First-principles data

According to DFT (PBEsol), the (110) surface of IrRh2Ni2Al5 (P4/mmm) (4.2 Å film) has a density of states N(E) averaged over approximately EF ± 0.2 eV of 0.535 states/eV per atom.

At the hybrid DFT (HSE06) level, a (110) slab of MgYNiCu (F4̄3m) (film thickness 4.6 Å) (remark: doubtful: the k-mesh, or the interpolation on it, may be too coarse) shows a density of states N(E) averaged over approximately EF ± 0.2 eV of 0.512 states/eV per atom.

At the HISS level, Sc₃Zr₂N₄ (R3̄m) shows a density of states N(E) averaged over approximately EF ± 0.2 eV of 0.245 states/eV per atom.

At the r2SCAN+SOC level, a (001) slab of NbW (P4/nmm) (film thickness 19.4 Å) shows a density of states N(E) averaged over approximately EF ± 0.2 eV of 0.883 states/eV per atom.

At the DFT (PBEsol) level, a (112̄0) slab of FeCo₂Ni₂ (R3m) (film thickness 6.1 Å) shows a density of states N(E) averaged over approximately EF ± 0.2 eV of 1.205 states/eV per atom, a spin polarization ratio near the Fermi energy of -74.60 % and a largest on-site spin moment of 2.929 μB.

According to DFT (r2SCAN), a (101̄1) slab of FeNi₆ (R3̄) (film thickness 4.1 Å) has a density of states N(E) averaged over approximately EF ± 0.2 eV of 0.771 states/eV per atom and a largest on-site spin moment of 3.147 μB.

According to r2SCAN+D3(BJ), an ultrathin sheet of HfTaS₂Se₂ (Cm) (2L) has a density of states N(E) averaged over approximately EF ± 0.2 eV of 0.370 states/eV per atom.

At the rev-vdW-DF2 level, a (101̄0) slab of TiPo (P6₃/mmc) (film thickness 6.4 Å) shows a density of states N(E) averaged over approximately EF ± 0.2 eV of 1.100 states/eV per atom.